Computed values

With r2SCAN+rVV10, we obtain for the reaction La-O + NH3 → La-NH2 + H-O of one molecule with one La-O bond in amorphous La2Si2O7 (at one 2.64 Å bond picked as typical, with the attacked La bonded to 8 O, and the leaving O to 1 Si and 3 La at angles of 94°, 98° and 113° to the bond, in the product) (remark: a learned potential made the glass; other bonds change too; the attacked bond doesn't fully break) a net charge on the attacked La by Bader partitioning of 2.21 e, a Bader charge q(O) of the leaving atom of -1.52 e, a Bader charge q of the N from the incoming molecule of -1.45 e and a Bader charge of the transferred hydrogen of 0.66 e.
Calculations on polar o-ZrO2 with 6.25% of the cations replaced by Tm and 1.56% of the O sites left vacant as compensation (zero external stress, single Zr30Tm2O63 SQS cell, concerted ferroelectric switching by O migration across the cation layers via Pbcm) with r2SCAN+rVV10 yield an average displacement of the anions with respect to the cations of 0.717 Å and a path-averaged dynamical charge of the anion of -2.01 e.
With ωB97M-V//r2SCAN+rVV10, we obtain for the etch step (*N)3Si(NH2) + HF(g) + HF(g) → (*N)2SiF(NH2) + *NH + HF(g) (HF breaking the Si-N back bond, with a second HF as the proton's relay) on amorphous Si3N4 with 4.3 NH2 and 4.3 NH per nm² (one Si at the site coordinated before the step to N at 1.73, 1.73, 1.79 and 1.79 Å, 1.16 nm² simulation cell) (remark: r2SCAN+rVV10 missed its lab check on barriers; a higher saddle may lie on the way; its edge-sharing tetrahedra may be unusually reactive; one patch of a glass that a learned potential made; one site of one small amorphous model; the saddle may be that of another motion; the surface is metastable, as it has a lower form) an activation barrier relative to the adsorbed state of 0.85 eV and an effective activation energy Ea,eff (largest uphill climb from any state to a later one, desorption included) of 0.85 eV.
With GGA-PBEsol, we obtain for platinum atoms randomly occupying nickel lattice sites in NiSi2 [Fm-3m] (9% of Ni sites, equivalent to 2.9 per 100 total lattice sites) a typical nearest-neighbor distance d(Pt–Pt) of 3.90 Å, a typical separation of Pt from its nearest Ni neighbour of 3.82 Å, a typical separation of Pt from its nearest Si neighbour of 2.45 Å, a typical nearest-neighbor distance d(Ni–Ni) of 3.79 Å, a typical separation of Ni from its nearest Si neighbour of 2.32 Å and a typical nearest-neighbor distance d(Si–Si) of 2.64 Å.
With RPBE on r2SCAN+rVV10 geometries, we obtain for the short-circuited Mo(110)/Pca2_1-HfO2(001)/Mo(110) heterostructure (8 cation planes thick, bcc Mo strained to fit the film, abrupt single-domain model, polarization counted from cubic fluorite, with 1/2 H added for each outermost cation at its top interface, polarized toward the top interface) (remark: the same calculation in HSE06 missed its lab check) an electron Schottky barrier height with polarization pointing away from the interface of 1.79 eV, an electron barrier Φe at the interface with positive bound polarization charge of 2.10 eV, a Schottky barrier for holes ΦBp (P away from the contact) of 2.79 eV and a hole barrier height for polarization directed toward the interface of 2.47 eV.
With DD-PBE0 on HSE06 geometries, we obtain for the Hf_Al–Zr_Al center in wurtzite AlN [P63mc] (charge +1, spin 1/2, about C1 symmetry, nucleus: Zr with 4 N at 2.04 to 2.10 Å, part of the defect and with the most spin) a spin-up minus spin-down electron count in the atom's Voronoi cell of 0.317 electrons.
With PBEsol on r2SCAN geometries, we obtain for a Ge_N center in HfN [Fm-3m] (remark: not checked against measurements) a Ge impurity formation energy, referenced to bulk Ge and N2 of 6.35 eV.
Calculations on N on C's site at the intrinsic stacking fault on (111) in C [Fd-3m] (charge +1, relative to its site in the bulk) with HSE06 on r2SCAN geometries (VASP) (remark: not checked against measurements) yield an E_seg (hexagonal stacking, 0.3 Å from the fault midplane) of 0.027 eV, an E_seg (hexagonal stacking, 1.8 Å from the fault midplane) of 0.020 eV and a site energy at 3.9 Å from the fault center (cubic stacking) of 0.008 eV.
Calculations on the gas-phase oxidative addition Ru(CH2CHCH2)2 + N2H4 → Ru(CH2CHCH2)2(NH2)2 with transition-state theory with Eckart tunneling on PBE0-D3(BJ)//ωB97X-D3(BJ) (remark: the same calculation in ωB97M-V missed its lab check on rates; spin-contaminated; may be far slower at low pressure) yield a log10 of the bimolecular rate constant in cm³/(molecule·s) at 100 °C (high-pressure limit) of -17.9, a log10 of the bimolecular rate constant in cm³/(molecule·s) at 200 °C (high-pressure limit) of -17.3, a log10 of the bimolecular rate constant in cm³/(molecule·s) at 300 °C (high-pressure limit) of -16.8 and a log10 of the bimolecular rate constant in cm³/(molecule·s) at 400 °C (high-pressure limit) of -16.4.
Calculations on diamond:As (Fd-3m host, 1.56% As occupancy of the C sites, 2.8×10²¹ dopants per cm³) (periodic dopants in charge state q = 0, undoped lattice parameters from r2SCAN, w/o SOC) with LAK on r2SCAN geometries (remark: not checked against measurements) yield a ratio of free-electron concentration to dopant concentration of 1.
Calculations on polar o-ZrO2 with 12.5% of the cations replaced by Y and 3.12% of the O sites left vacant as compensation (film orientation (001), 0% biaxial strain, Zr28Y4O62 simulation cell, one quasi-random structure) with GGA-PBEsol (remark: not checked against measurements; a more distorted form of the stress-free polar phase is lower) yield an average clamped static dielectric constant of 26.7, an εzz^S (static, z along the film normal) of 31.3, a one third of the trace of the optical dielectric tensor of 5.28, a static dielectric constant for E ∥ a (long axis), clamped cell of 21.8, a κ along b (static, fixed strain) of 26.9 and a static k value along the polar c axis at fixed strain of 31.3.
With r2SCAN on HSE06 geometries, we obtain for the N_O–Y_Ge center in quartz-type GeO2 (charge +1, spin 1/2, about C1 symmetry, nucleus: N with 1 O at 1.33 Å, 1 Ge at 1.89 Å and 1 Y at 2.37 Å, part of the defect and with the most spin) (remark: a lower, rearranged state exists) a spin-up minus spin-down electron count in the atom's Voronoi cell of 0.680 electrons.